According to r²SCAN, Zr5GaSb3 (P63/mcm) has an energy given off on taking up H2 of 0.60 eV per molecule and a mass that the first step takes up as H2 of 0.68 %.